DFT results

Formula, Space group, Case, Method, ¹¹⁵In nuclear quadrupole coupling constant [MHz], Voronoi atomic spin population ρ [electrons]
bixbyite In2O3, Ia-3, "N on O's site next to Zn on In's site, charge +3, spin 1/2, on the In site with 6 O at a mean 2.19 Å, about C1 symmetry, nucleus: In with 6 O at 2.11 to 2.36 Å, 3.43 Å from the atom with the most spin", PBEsol on HSE06 geometries, 246, 0.007
InGaZnO4, P2/m, "tungsten substituting for gallium (W_Ga), Ga and Zn ordered in rows, charge +1, spin 1, about Cs symmetry, nucleus: In with 6 O at 2.14 to 2.23 Å, 3.69 Å from the atom with the most spin, mean of 2 alike", r²SCAN on HSE06 geometries, 145, 0.009